Computed values

Formula	Case	Theory	Remark	Energy of the transition state less that on the clean surface, both relative to the gas [eV]
reaction Ru(EtCp)(dmpd)* → Ru(cyclo[C(CHCH3)CHCHCHCH])(dmpd)* + H* on Ru(0001) precovered with 10.1 H per nm²	1.59 nm² cell, dmpd: 2,4-dimethylpentadienyl	RPBE//rev-vdW-DF2	the search may have missed a lower arrangement of the layer	0.45